Simulation summary

compound, symmetry, system, method, remark, effective mass of electrons [mₑ]
triclinic C18H10Cl2, "P-1, triclinic", at 4 GPa, TASK, doubtful, 4.86
monoclinic Pb3S2Te, "C2/c, monoclinic", -, AM05, doubtful, 0.14
GeCO4, I-4, -, mBJ, -, 0.83
tetragonal BaCu2O2, "I4_1/amd, tetragonal", -, optB88-vdW, -, 0.32
Ag2CaI4, C2/m, -, GGA-PBEsol, -, 0.27
orthorhombic CN2OS2, "P2_12_12_1, orthorhombic", -, SOGGA, -, 2.38
tetragonal BGa3P4, "I-42m, tetragonal", atomic ordering with I-42m symmetry, GGA-PBEsol, -, 0.31
Na2InBiCl6, R3, on the lattice of Na2InBiBr6, DFT-LDA, -, 1.26
monoclinic FeLaO6SnSr, "Pc, monoclinic", -, r²SCAN+rVV10, not the ground state, 1.67
orthorhombic Cd2KLi2RbTe4, "C222, orthorhombic", -, r2SCAN meta-GGA, -, 0.19
BeCd4S5, I-4, "+2.25% biaxial strain in the (001) plane, other dimensions held", GGA-PBEsol, -, 0.15
rhombohedral Al4AsGaP4, "R3m, rhombohedral", -, GGA-PBEsol, -, 0.32